Q: What does r²SCAN give for gallium on the mercury site (site 1 of 3) in ordered Cd0.5Hg0.5Te in Pm (1 in 6)?
A: The substitution energy is 0.23 eV.

Q: What does GGA-PBEsol give for a (010) slab of cobalt phosphosulphide in P2_1/c (5.3 Å film)?
A: The ionization energy is 4.99 eV.

Task: estimate the r²SCAN result for ordered AlP0.5As0.5 in Pmm2.
Answer: lattice constant a 3.944 Å, lattice constant b 3.944 Å and lattice constant c 16.73 Å

Q: What does LDA give for Ga2BiSb in P-4m2 (remark: doubtful: it includes the strain energy of another functional's geometry)?
A: The energy of mixing from GaSb and GaBi in the F-43m structure is 6.358 meV/atom.